DFT results

We ran HSE06 hybrid DFT on Zn2Mg2S2SeTe (No. 6) (remark: doubtful: it includes the strain energy of another functional's geometry) and found that its enthalpy of mixing ΔH_mix from the Pm end members Zn4S2SeTe and Mg4S2SeTe is -4.809 meV per atom.